Calculated properties

## bare θ-TaN(0001), ending in Ta, surface Ta atom (bonded to 3 N, and to 2 C, O and Mo of the adsorbate; level with the adsorbate-free surface's top heavy atom) beside reacted Mo(CO)6 (split into C5MoO5 (on Ta) and CO (on Ta)), θ = 1.12 nm⁻²
PBEsol ΔSCF on r²SCAN+rVV10 geometries results
remark: its lab check passed, but had no case like this; the surface is metastable, as it has a lower form; its calibration, in a metal, may not carry over; other products may be lower
Ta 4f7/2 BE (vs. E_F, one-point calibration to experiment): 23.18 eV